## ordered Zr0.5Ti0.5Se2 (P2/m), Pt_Ti, sublattice concentration 1/4
rVV10 results
D(E) averaged from about 0.4 eV below to about 0.4 eV above EF: 0.258 states/eV per atom

## Ga2SnTe (gallium tin telluride) (I-42d)
HISS+SOC results
calculated E_gap: 0.7 eV

## Ca2Rh2As (calcium rhodium arsenide) (P-1), P_As, sublattice concentration 1/6
r2SCAN meta-GGA results
D(E) averaged from about 0.4 eV below to about 0.4 eV above EF: 0.315 states/eV per atom

## 3R beta-CuCNS (R3m), Te_Cu, sublattice concentration 1/8
TM results
net spin magnetisation per cell: 1 Bohr magnetons

## CaPbTeS (P4/mmm)
r2SCAN meta-GGA results
bulk elastic modulus: 47 GPa

## GaBNP (Pmc21), neutral P vacancy, 32-atom cell, from the pure elements
HSE06 hybrid DFT results
remark: doubtful: it includes the strain energy of another functional's geometry
defect formation energy: 3.4 eV

## PtAuAg2 intermetallic (Pmm2), Zn_Ag (next to 6 Ag, 4 Au and 2 Pt), sublattice concentration 1/16
r2SCAN+rVV10 results
D(E) averaged from about 0.4 eV below to about 0.4 eV above EF: 0.337 states/eV per atom

## BiF3 (bismuth fluoride) (Pnma), (100) surface plane, film 9.8 angstroms in thickness
r2SCAN meta-GGA results
ionisation energy: 7.7 eV

## NbMoSe2Te2 (P-6m2), Ta substituting for Nb, 1 in 4
r2SCAN+rVV10 results
lattice parameter along the a axis: 3.503 Å
c-axis lattice parameter: 13.50 Å
lattice volume change on a per-atom basis: 0.200 %

## Ca3Pd2 intermetallic (P4/mbm)
r2SCAN+D3(BJ)-ATM results
D(E) averaged from about 0.4 eV below to about 0.4 eV above EF: 0.417 states/eV per atom

## Y2ZnAl (P4/mmm), (110) surface, 7.5 Å film
WC results
electron work function: 3.1 eV

## Pb4SSe2Te (P4/mmm), (110) surface, 9.2 Å film
GGA-PBEsol results
calculated Eg (direct): 0.388 eV